Computed values

1. orthorhombic Ce2GaLiS5 in No. 36: DFT (r2SCAN) electron effective mass 0.96 m₀
2. Mg4Te3Se in P-4m2: r2SCAN+rVV10 electron effective mass 0.26 m₀
3. tetragonal AgGeInSe4 in No. 82: r2SCAN+rVV10 electron effective mass 0.20 m₀
4. Ba2Cd2As2O in P63/mmc: r2SCAN+rVV10 electron effective mass 0.08 m₀
5. Na2Al2ZrS6 in C2/m: DFT (r2SCAN) electron effective mass 0.92 m₀
6. cubic Br3CEu2LiN2 in No. 227: DFT (r2SCAN) electron effective mass 0.57 m₀
7. monoclinic thallium zinc phosphate in No. 4: DFT (r2SCAN) electron effective mass 0.75 m₀
8. perovskite gadolinium manganite: r2SCAN+U electron effective mass 1.40 m₀
9. Ba2Sr(BO3)2 in C2/m: DFT (r2SCAN) electron effective mass 0.67 m₀
10. trigonal Cl6PbTlY in No. 163: r2SCAN+rVV10 electron effective mass 2.00 m₀
11. monoclinic O8RhS2Tl in No. 12: DFT (r2SCAN) electron effective mass 1.70 m₀
12. trigonal CsSb2TlZn2 in No. 164: r2SCAN+rVV10 electron effective mass 0.26 m₀
13. rhombohedral CaF6Se in No. 148: DFT (r2SCAN) electron effective mass 2.40 m₀
14. tetragonal CrGaMgO4 in No. 91: r2SCAN+U electron effective mass 0.67 m₀
15. cubic La2Np2O7 in No. 227: DFT (r2SCAN) electron effective mass 3.90 m₀
16. Sr5(AsO4)3F in P63/m: DFT (r2SCAN) electron effective mass 0.47 m₀
17. tetragonal AtCd2Sb in No. 122: r2SCAN+rVV10 electron effective mass 0.07 m₀
18. rhombohedral KO12Ti2V3 in No. 167: DFT (r2SCAN) electron effective mass 1.50 m₀
19. orthorhombic CdHoO4Rh in No. 74: DFT (r2SCAN) electron effective mass 0.49 m₀
20. zincalstibite (AlH12O12SbZn2): r2SCAN+rVV10 electron effective mass 0.49 m₀
21. orthorhombic S5TiY2 in No. 62: DFT (r2SCAN) electron effective mass 4.60 m₀
22. trigonal H8KMg2Rb3 in No. 164: DFT (r2SCAN) electron effective mass 0.65 m₀
23. monoclinic C10H12N2O6SZn in No. 15: r2SCAN+rVV10 electron effective mass 31.00 m₀
24. triclinic Rb2Na4P6O18·6H2O in No. 2: DFT (r2SCAN) electron effective mass 0.53 m₀